Computed values

At the r2SCAN on r2SCAN+rVV10 geometries level, a free-standing (101) film of 6 cation layers cut from tetragonal (P42/nmc) ZrO2 (indexed on a 3.6 × 3.6 × 5.2 Å cell, bare, doped with 2 Sc for Zr and 1 O vacancy per 45 Å² cell, dopants in the outermost cation layer) (remark: the same calculation in r2SCAN+rVV10 missed its lab check; the doped film is only metastable with the dopants in the middle; includes a rearrangement of a face with the dopants in the middle) shows a dopant segregation energy referenced to the mid-film site, negative when segregation is favored of -0.492 eV per Sc.